antiperovskite Na3OCl, selenium on the chlorine site (Se_Cl), site fraction 1/8 by GGA-PBEsol → substitution energy E_sub 2.42 eV
Al2Ga2AsSb3 (No. 160), silicon on the aluminum site (Si_Al) (site 1 of 2), site fraction 1/8 by SevenNet-0 (machine-learned potential) → substitution energy E_sub 0.82 eV